Formula	Case	Functional	Remark	Reverse reaction barrier with respect to separately adsorbed products [eV]
HCOOH* → HCOO* + H* on Mo(110) precovered with 4.5 N(CH3)2/nm²	slab area 1.12 × 10⁻¹⁴ cm² per cell	optB88-vdW//rev-vdW-DF2	the same calculation in rev-vdW-DF2 missed its lab check on clean surfaces' barriers; the layer rearranges into a higher form than its reference, and a lower one may exist; an adsorbed state may be short-lived; the barrier may be too high, as the path starts above the reactants' lowest state	1.54